Cu3GeN (Pm-3m) by DFT-PBEsol -> Poisson's ratio (Hill average) 0.421, longitudinal speed of sound in a polycrystal 4.835 km/s, transverse speed of sound in a polycrystal 1.781 km/s, elastic Debye temperature 261.3 K